Simulation summary

When Lu₃LaO₆ [P2₁/m, monoclinic] is calculated with DFT-r2SCAN, the magnetization M is 0.0 Bohr magnetons per atom.
We ran DFT-PBE on Y₂As [P3̄m1, trigonal] and found that its magnetization M is 0.0 Bohr magnetons per atom.
When MnCr₂V₃O₁₂H₆ [P1, triclinic] is calculated with DFT-r2SCAN, the magnetization M is 0.0 Bohr magnetons per atom.
When SnCs₂I [I4̄, tetragonal] is calculated with r²SCAN+rVV10, the magnetization M is 0.0 Bohr magnetons per atom.